Computed values

trigonal Se (P3_221), biaxially strained by -3.6% in the (0001) plane, cell otherwise fixed | PBE+D3(BJ) (remark: doubtful) | elastic strain energy 11.38 meV atom⁻¹
Ru4IrCu3Al6 (Amm2), +4.5% shear strain between [001] and [010] | PET-MAD-S 1.6 (machine-learned potential) | elastic strain energy 4.504 meV atom⁻¹ | shearing stress (τ) 2.409 GPa
SnGeF8 (C2/m), -1% strain applied along the [010] axis | DFT (LDA) | elastic strain energy 1.136 meV atom⁻¹ | uniaxial tensile stress (negative in compression) -3.210 GPa
MoWS4 (P-6m2), +0.5% (0001) biaxial strain | GFN1-xTB (tight binding) (remark: doubtful: it relaxed to a cell whose proportions differ from the given one's by over 8%) | elastic strain energy 0.570 meV atom⁻¹ | average in-plane stress (tensile positive) 1.046 GPa
Ag3AuCu2Sn2 (Pm), +3% (010) biaxial strain | DFT-PBEsol (remark: doubtful) | elastic strain energy 7.671 meV atom⁻¹
MoSe2, 2D form, ε_biax = -2% in plane | DFT (LDA) | elastic strain energy 12.09 meV atom⁻¹ | avg. in-plane σ2D (tension > 0) -3.265 N/m
GeSiN2O (P2_1), +1% strain applied along the [010] axis | DFT-PBEsol | elastic strain energy 0.896 meV atom⁻¹ | uniaxial tensile stress (negative in compression) 2.558 GPa
Ag3Cu3Sn2 (Pm), -1% biaxial strain in the (001) plane | PET-OMAD-S (machine-learned potential) | elastic strain energy 0.909 meV atom⁻¹ | average in-plane stress (tensile positive) -0.883 GPa
stannite Cu2CdSnSe4 (I-42m), -2.4% biaxial strain in the (001) plane | DFT-r2SCAN | elastic strain energy 5.806 meV atom⁻¹ | average in-plane stress (tensile positive) -1.615 GPa
W6Mo (Fmmm), -1% biaxial strain in the (010) plane | EAM (force field) | elastic strain energy 5.666 meV atom⁻¹ | average in-plane stress (tensile positive) -5.830 GPa
γ-MoC (P-6m2), +2.25% shear strain between [1-100] and [11-20] | PET-OMAD-S (machine-learned potential) | elastic strain energy 3.219 meV atom⁻¹ | shearing stress (τ) 4.450 GPa
TiO2-II, -1% strain applied along the [001] axis | SevenNet-l3i5+D3(BJ) (machine-learned potential) | elastic strain energy 0.725 meV atom⁻¹ | uniaxial tensile stress (negative in compression) -2.239 GPa